First-principles data

With r²SCAN+rVV10, we obtain for CsB4H [I4/mmm] a magnetic moment per atom of 0.00 μB/atom.
Calculations on Sc7ZrV7O32C [Fmm2, #42] with HSE06 yield a magnetic moment per atom of 0.00 μB/atom.
Calculations on Ti2RuBe [P4/mmm] with r2SCAN yield a magnetic moment per atom of 0.00 μB/atom.
With r2SCAN, we obtain for Ag35Th [P-6m2, #187] a magnetic moment per atom of 0.00 μB/atom.
With r2SCAN, we obtain for Ga2Pt5Si8 [I4/m, #87] a magnetic moment per atom of 0.00 μB/atom.
Calculations on HfSc3CN4 [Cmmm, #65] with r2SCAN yield a magnetic moment per atom of 0.00 μB/atom.
With HSE06, we obtain for ZnCd2HgSe4 [I-42m, #121] a magnetic moment per atom of 0.00 μB/atom.
Calculations on CaGd7Al7SiO24 [P1] with r2SCAN (remark: the magnetic order is undecided) yield a magnetic moment per atom of 0.17 μB/atom.
Calculations on Cr2WMo2O12 [Pbcn] with r2SCAN yield a magnetic moment per atom of 0.00 μB/atom.
Calculations on lanthanum tritelluride [P21/m, #11] with r²SCAN+D4 yield a magnetic moment per atom of 0.00 μB/atom.
Calculations on AlW4Zr [P4/nmm, #129] with r2SCAN yield a magnetic moment per atom of 0.00 μB/atom.
Calculations on LaGeSbO6 [P312, #149] with HSE06 yield a magnetic moment per atom of 0.00 μB/atom.